DFT results

| compound | symmetry | system | functional | remark | result |
|---|---|---|---|---|---|
| Li2H6PtO6 | P-3 | sheet, 2 layers | r2SCAN | - | computed smallest direct gap 3.373 eV |
| Ti₅Si | Cmmm, no. 65 | - | LDA | - | density of states within about 0.2 eV of the Fermi level 1.252 states/eV per atom |
| LaScRhSi₂(100) surface | I-4m2, no. 119 | t_film = 8.3 Å | PBEsol | - | surface energy 1.67 J/m2 |
| ferroelectric LN | R3c, no. 161 | substitutional Cu on the Li site (Cu_Li), 12.5% Cu-doped | HSE06 | - | lattice constant a 5.150 Å; lattice constant c 13.88 Å; mean distance from the doped site to its 6 nearest neighbours 2.393 Å; change in volume per atom 0.952 % |
| In₂GaAlTe₄(100) surface | I-42m, no. 121 | t_film = 4.1 Å | N12 | doubtful: it includes the strain energy of another functional's geometry | surface energy 0.15 J/m2 |
| La₅PtZn₄ | P4/mmm, no. 123 | - | optB88-vdW | doubtful: it includes the strain energy of another functional's geometry | energy of formation -0.51 eV/atom |
| Rh₅Sn₇ | I4mm, no. 107 | neutral vacancy on the Rh sublattice (V_Rh) (10-fold site), 36-atom supercell, Sn-rich conditions | HSE06 | doubtful: it includes the strain energy of another functional's geometry | defect formation energy 0.59 eV |
| Rh2Ni3 | R-3m | (0001) surface, 10.3 Å film | r2SCAN | - | density of states within about 0.2 eV of the Fermi level 0.928 states/eV per atom; spin polarisation near the Fermi level -58.42 %; largest spin moment on one atom 1.013 μB |